- Y-Fe compound YFe (space group P6_3/mmc, #194): r²SCAN+rVV10 magnetic moment 0.00 Bohr magnetons per atom
- hafnium titanium silver nitride (HfTi2AgN) (space group P4/mmm, #123): DFT-r2SCAN magnetic moment 0.00 Bohr magnetons per atom
- CeYO2Br2 (space group P4mm, #99): r²SCAN+rVV10 magnetic moment 0.00 Bohr magnetons per atom
- YCu3O4 (space group Pm-3n): r²SCAN+U magnetic moment 0.25 Bohr magnetons per atom
- Co5ZnAl2B2 (space group P4/mbm): DFT-r2SCAN magnetic moment 0.00 Bohr magnetons per atom
- Ti-W-Mn compound Ti2W2Mn (space group I4/mmm, #139): DFT-r2SCAN magnetic moment 0.36 Bohr magnetons per atom
- V8Al4CN3 (space group P-3m1, #164): DFT-r2SCAN magnetic moment 0.00 Bohr magnetons per atom
- Ba4Y2Cu6O13 (space group Fmmm): DFT-r2SCAN magnetic moment 0.00 Bohr magnetons per atom
- yttrium telluride (Y8Te) (space group P-62m, #189): DFT-r2SCAN magnetic moment 0.00 Bohr magnetons per atom
- Y-Sc-In compound YSc5In3 (space group P6_3/mcm, #193): DFT-r2SCAN magnetic moment 0.30 Bohr magnetons per atom
- cesium lithium chromium telluride (CsLiCrTe3) (space group P2_1/m, #11): r²SCAN+rVV10 magnetic moment 0.46 Bohr magnetons per atom
- Ca3Mn5Cl16 (space group Cm): r²SCAN+U+rVV10 magnetic moment 0.21 Bohr magnetons per atom
- Fe-Ru-Ir compound FeRu4Ir7 (space group P-1, #2): DFT-r2SCAN magnetic moment 0.00 Bohr magnetons per atom
- SrY5Mg6 (space group Immm): DFT-r2SCAN magnetic moment 0.01 Bohr magnetons per atom
- Cr-Pt compound CrPt5 (space group P-62m, #189): DFT-r2SCAN magnetic moment 0.00 Bohr magnetons per atom
- Fe-Ir-Al compound Fe3Ir4Al8 (space group Pm-3m, #221): DFT-r2SCAN magnetic moment 0.00 Bohr magnetons per atom